Simulation summary

Compound; System; Method; Remark; Energy of the adsorbed products relative to the separated reactants [eV]
clean Mo(110) surface; "reaction MoO2Cl2 → MoO2Cl* + Cl* at a full inhibitor layer of pinacolborane (bound by HBpin → BC6H12O2* + ½ H2; 2.6 per nm²), less one molecule per cell,, 1.54 nm² supercell"; optB88-vdW//r2SCAN+rVV10; not checked against measurements; -5.30